Simulation summary

Q: What does r2SCAN+D3(BJ) give for KBrF2 (P63/mmc)?
A: The static dielectric constant is 5.

Task: estimate the GGA-PBEsol result for HfSi2GeO8 (Cmm2).
Answer: static dielectric constant 34

Task: estimate the r²SCAN result for CsKWO2F4 (Cm).
Answer: static dielectric constant 8

Q: What does GGA-PBEsol give for ordered Sc1.5Al1.5NO3 (C2/m)?
A: The static dielectric constant is 15.

Q: What does GGA-PBEsol give for ordered BeZn1.5Cd0.5Se2Te (P1)?
A: The static dielectric constant is 10.

Q: What does GGA-PBEsol give for Zn2CdSe3 (Imm2) (under 4 GPa pressure) (remark: doubtful)?
A: The static dielectric constant is 10.

Task: estimate the r²SCAN result for AgNa2AsS4 (I-4).
Answer: static dielectric constant 16

Q: What does r²SCAN give for GaPOTeSe2 (P1)?
A: The static dielectric constant is 9.